harmonic transition-state theory on r²SCAN+rVV10//rev-vdW-DF2 run on the reaction Mo(N(CH3)2)2* → Mo(CH3NCH2)(N(CH3)2)* + H* on Si-terminated hexagonal MoSi2(10-11) (remark: the same calculation in rev-vdW-DF2 missed its lab check on barriers; the barrier may be too low, as DFT didn't follow the whole path) finished: log10(k1/s⁻¹), forward step, T = 200 °C = 5.4, log10(k1/s⁻¹), forward step, T = 300 °C = 6.7, log10(k1/s⁻¹), forward step, T = 400 °C = 7.7, log₁₀(k_−1/s⁻¹), reverse step, per site with θ = 1 for each reacting adsorbate, T = 300 °C = 4.5
harmonic transition-state theory on rev-vdW-DF2 run on decomposition of surface-bound CH2C to surface-bound CHC and H on Rh(111) with 6.0 coadsorbed CO per nm², surface cell area 1.01 nm² (remark: this method missed its lab check on clean surfaces' barriers) finished: log10(k1/s⁻¹), forward step, T = 200 °C = 0.2, log10(k1/s⁻¹), forward step, T = 300 °C = 2.5, log10(k1/s⁻¹), forward step, T = 400 °C = 4.1, log₁₀(k_−1/s⁻¹), reverse step, per site with θ = 1 for each reacting adsorbate, T = 300 °C = 6.0
harmonic transition-state theory on rev-vdW-DF2 run on splitting of chemisorbed CH4 into adsorbed CH3 and a hydrogen adatom on Al-terminated θ-CuAl2(001) (remark: this method missed its lab check on barriers) finished: log10(k1/s⁻¹), forward step, T = 200 °C = -3.2, log10(k1/s⁻¹), forward step, T = 300 °C = -0.9, log10(k1/s⁻¹), forward step, T = 400 °C = 0.8, log₁₀(k_−1/s⁻¹), reverse step, per site with θ = 1 for each reacting adsorbate, T = 300 °C = 2.1, log10 of the reaction probability per incident gas molecule at 300 °C = -12.2
harmonic transition-state theory on optB88-vdW//rev-vdW-DF2 run on decomposition of the PO adsorbate to O and P adatoms on ruthenium (10-15) (remark: the same calculation in rev-vdW-DF2 missed its lab check on barriers) finished: log10(k1/s⁻¹), forward step, T = 200 °C = 7.8, log10(k1/s⁻¹), forward step, T = 300 °C = 8.6, log10(k1/s⁻¹), forward step, T = 400 °C = 9.2, log₁₀(k_−1/s⁻¹), reverse step, per site with θ = 1 for each reacting adsorbate, T = 300 °C = 0.2
harmonic transition-state theory on rev-vdW-DF2 run on NH3* → NH2* + H* on acac-precovered Ir(111) (3.1 acac/nm²), 1.61 nm² cell, acac: acetylacetonate (remark: this method missed its lab check on clean surfaces' barriers; the layer rearranges into a higher form than its reference, and a lower one may exist; the layer has a lower arrangement that the search missed; the layer rearranges into a lower form than its reference; the search may have missed a lower arrangement of the layer) finished: log10(k1/s⁻¹), forward step, T = 200 °C = 2.5, log10(k1/s⁻¹), forward step, T = 300 °C = 4.4, log10(k1/s⁻¹), forward step, T = 400 °C = 5.8
harmonic transition-state theory on r²SCAN+rVV10//rev-vdW-DF2 run on H elimination from adsorbed cyclo[CCHCHCHCH] to adsorbed cyclo[CCCHCHCH] plus adsorbed H on the Si-terminated Mo3Si(110) surface (remark: the same calculation in rev-vdW-DF2 missed its lab check on barriers) finished: log10(k1/s⁻¹), forward step, T = 200 °C = 3.6, log10(k1/s⁻¹), forward step, T = 300 °C = 5.3, log10(k1/s⁻¹), forward step, T = 400 °C = 6.5, log₁₀(k_−1/s⁻¹), reverse step, per site with θ = 1 for each reacting adsorbate, T = 300 °C = 8.1
harmonic transition-state theory on RPBE//rev-vdW-DF2 run on the reaction Al(C2H5)2F* → Al(C2H5)2* + F* on Al/Co-terminated CoAl(110) (remark: further bonds break past the saddle) finished: log10(k1/s⁻¹), forward step, T = 200 °C = 6.7, log10(k1/s⁻¹), forward step, T = 300 °C = 7.9, log10(k1/s⁻¹), forward step, T = 400 °C = 8.7, log₁₀(k_−1/s⁻¹), reverse step, per site with θ = 1 for each reacting adsorbate, T = 300 °C = 12.3, log10 of the reaction probability per incident gas molecule at 300 °C = -6.9
harmonic transition-state theory on r²SCAN+rVV10//rev-vdW-DF2 run on the reaction Al(CH3)2(Cp)* → Al(CH3)(Cp)* + CH3* on Al/Ir-terminated IrAl(110) (remark: the same calculation in rev-vdW-DF2 missed its lab check on barriers; close to its periodic image, so may depend on the cell's size) finished: log10(k1/s⁻¹), forward step, T = 200 °C = 10.7, log10(k1/s⁻¹), forward step, T = 300 °C = 11.1, log10(k1/s⁻¹), forward step, T = 400 °C = 11.4, log₁₀(k_−1/s⁻¹), reverse step, per site with θ = 1 for each reacting adsorbate, T = 300 °C = 7.7, log10 of the reaction probability per incident gas molecule at 300 °C = 0.0